Relaxed structures from a DFT study of the aqueous cleavage of the Ge-Ge bond of Ge(OH)2-Ge on an edge of a ten-atom cage cut from germanium and capped with H, as on a (100) face (a cluster model of germanium) by water; 3 further explicit waters

They can include metastable forms and fragments. Learned potentials proposed many of the starting structures.

The reactants' complex (10 Ge, 24 H and 6 O atoms, singlet), relaxed in B3LYP-D4 in a continuum of water:
40
pbc="F F F"
O -1.631 1.213 1.461
Ge -0.693 -0.114 0.599
O -1.394 -1.679 1.261
Ge 1.661 -0.074 1.243
Ge 2.746 -1.888 0.023
Ge 2.379 -1.6 -2.375
Ge 3.287 0.557 -3.072
Ge 2.149 2.362 -1.884
Ge 2.509 2.097 0.518
Ge -0.23 2.296 -2.433
Ge -1.167 0.138 -1.782
Ge -0.004 -1.691 -2.902
O -0.739 1.053 4.078
O -3.949 -1.746 0.204
O -4.286 0.819 1.114
O -1.289 -1.628 3.961
H -1.356 1.251 2.41
H -2.31 -1.807 0.912
H 1.783 -0.254 2.777
H 2.186 -3.248 0.503
H 4.264 -1.888 0.327
H 3.108 -2.742 -3.136
H 3.113 0.737 -4.6
H 4.808 0.608 -2.784
H 2.731 3.729 -2.334
H 1.798 3.225 1.304
H 4.02 2.203 0.837
H -0.422 2.512 -3.955
H -0.992 3.436 -1.713
H -2.697 0.075 -2.018
H -0.609 -3.044 -2.457
H -0.21 -1.582 -4.433
H -0.882 0.073 4.116
H 0.221 1.153 3.98
H -3.799 -1.655 -0.749
H -4.156 -0.827 0.51
H -4.729 0.844 1.975
H -3.33 1.009 1.307
H -0.56 -2.203 4.238
H -1.331 -1.719 2.972

The products' complex (10 Ge, 24 H and 6 O atoms, singlet), relaxed in B3LYP-D4 in a continuum of water:
40
pbc="F F F"
O -1.918 0.93 -2.024
Ge -1.837 0.653 -0.218
O -3.185 1.654 0.389
Ge -1.988 -1.679 0.486
Ge -1.122 -3.088 -1.307
Ge 1.314 -3.025 -1.343
Ge 2.142 -3.766 0.829
Ge 1.525 -2.144 2.543
Ge -0.9 -1.902 2.66
Ge 2.647 -0.01 2.13
Ge 3.577 0.096 -0.124
Ge 2.076 -0.758 -1.846
O -0.375 1.581 0.346
O -2.843 4.28 -0.309
O -0.298 4.255 0.814
O -2.167 3.512 -2.889
H 4.86 -0.77 -0.146
H -3.091 2.616 0.151
H -3.518 -1.868 0.636
H -1.725 -2.6 -2.646
H -1.638 -4.525 -1.058
H 1.817 -3.986 -2.451
H 1.552 -5.157 1.169
H 3.682 -3.925 0.789
H 1.982 -2.671 3.93
H -1.512 -3.155 3.333
H -1.29 -0.682 3.527
H 1.677 1.167 2.373
H 3.804 0.155 3.148
H 4.012 1.545 -0.459
H 2.796 -0.737 -3.217
H 0.854 0.178 -1.981
H -2.637 4.116 -1.259
H 0.462 1.149 0.113
H -0.267 3.274 0.69
H -1.962 4.404 0.115
H -2.075 2.558 -2.643
H -0.272 4.389 1.773
H -1.26 0.397 -2.501
H -2.901 3.54 -3.52

An intermediate (10 Ge, 24 H and 6 O atoms, singlet), relaxed in B3LYP-D4 in a continuum of water:
40
pbc="F F F"
O -1.081 2.496 -2.639
Ge -0.496 1.261 -1.44
O -1.889 0.079 -1.393
Ge 1.705 0.258 -1.832
Ge 3.214 0.844 0.009
Ge 3.486 -0.826 1.78
Ge 3.307 -3.071 0.844
Ge 1.077 -3.287 -0.132
Ge 1.259 -2.107 -2.257
Ge -0.694 -2.393 1.318
Ge -0.408 -0.104 2.279
Ge 1.723 -0.583 3.462
O -0.735 2.298 0.037
O -3.845 0.494 0.434
O -3.551 3.522 -2.171
O -3.199 2.967 0.3
H -0.878 2.245 -3.554
H -1.583 -0.842 -1.351
H 2.142 0.998 -3.122
H 2.729 2.196 0.585
H 4.574 1.126 -0.68
H 4.922 -0.601 2.337
H 3.525 -4.111 1.974
H 4.393 -3.354 -0.226
H 0.809 -4.781 -0.474
H 2.435 -2.65 -3.106
H -0.017 -2.196 -3.129
H -0.911 -3.547 2.352
H -1.976 -2.485 0.427
H -1.371 -0.401 3.52
H 1.846 -1.85 4.368
H 2.169 0.584 4.399
H -0.574 1.717 0.838
H -2.658 3.195 -2.455
H -3.135 0.244 -0.215
H -3.549 0.128 1.282
H -3.565 4.469 -2.38
H -2.186 2.796 0.252
H -3.438 3.253 -0.661
H -3.574 2.015 0.42

An intermediate (10 Ge, 24 H and 6 O atoms, singlet), relaxed in B3LYP-D4 in a continuum of water:
40
pbc="F F F"
O 3.041 -2.576 0.716
Ge 1.806 -1.4 0.162
O 0.336 -2.31 0.644
Ge 2.077 0.986 0.639
Ge 1.164 1.304 2.889
Ge -1.095 2.226 2.884
Ge -1.075 4.127 1.351
Ge -0.971 3.267 -0.932
Ge 1.263 2.329 -1.241
Ge -2.769 1.645 -1.29
Ge -2.383 -0.449 -0.007
Ge -2.77 0.565 2.228
O 1.885 -1.727 -1.727
O 0.258 -4.873 -0.341
O -0.315 -0.889 -2.751
O 1.975 -4.205 -2.303
H 3.928 -2.183 0.759
H -0.487 -1.801 0.41
H 3.626 1.04 0.68
H 1.253 -0.061 3.613
H 2.154 2.258 3.603
H -1.339 2.74 4.333
H 0.119 5.069 1.655
H -2.361 4.974 1.536
H -1.044 4.46 -1.93
H 1.407 1.488 -2.53
H 2.303 3.474 -1.348
H -2.815 1.404 -2.831
H -4.078 2.448 -1.001
H -3.866 -1.01 -0.168
H -2.748 -0.501 3.368
H -4.138 1.292 2.434
H 1.049 -1.367 -2.203
H 1.968 -2.731 -1.975
H -0.637 -5.062 -0.664
H 0.207 -3.963 0.045
H -0.246 0.038 -3.034
H -0.88 -0.857 -1.944
H 1.358 -4.567 -1.609
H 2.841 -4.602 -2.119

A reactant or product on its own (10 Ge, 18 H and 3 O atoms, singlet), relaxed in B3LYP-D4 in a continuum of water:
31
pbc="F F F"
O -2.386 2.585 -1.643
Ge -1.769 0.95 -2.096
O -2.688 0.819 -3.653
O -2.633 -0.113 -0.913
Ge 0.653 0.692 -2.313
Ge 1.717 2.289 -0.806
Ge 1.557 1.526 1.502
Ge -0.784 1.432 2.202
Ge -1.515 -0.822 2.786
Ge -0.859 -2.587 1.235
Ge 1.403 -2.297 0.36
Ge 2.629 -0.657 1.684
Ge 1.312 -1.635 -1.986
H -2.046 2.864 -0.777
H -2.328 0.124 -4.225
H -2.205 -0.979 -0.809
H 0.88 1.104 -3.789
H 3.196 2.426 -1.241
H 1.046 3.67 -0.994
H 2.304 2.543 2.405
H -1.688 2.026 1.101
H -0.972 2.334 3.449
H -3.051 -0.842 2.983
H -0.888 -1.164 4.161
H -0.972 -3.952 1.959
H -1.856 -2.659 0.05
H 2.134 -3.665 0.42
H 2.674 -1.112 3.163
H 4.095 -0.565 1.192
H 2.706 -1.791 -2.641
H 0.334 -2.543 -2.769
